Computed values

Fr2NaGaF6 (Fm-3m, No. 225) / LDA+SOC / reciprocal of the direction-averaged inverse hole effective mass: 1.725 mₑ / Voigt–Reuss–Hill shear modulus: 19.10 GPa / VRH Young's modulus: 50.79 GPa / elastic stiffness constant C11: 64.36 GPa / elastic stiffness constant C12: 42.32 GPa
K4Na4SOSe2 (I4mm, No. 107) / r²SCAN (remark: doubtful) / reciprocal of the direction-averaged inverse hole effective mass: 2.023 mₑ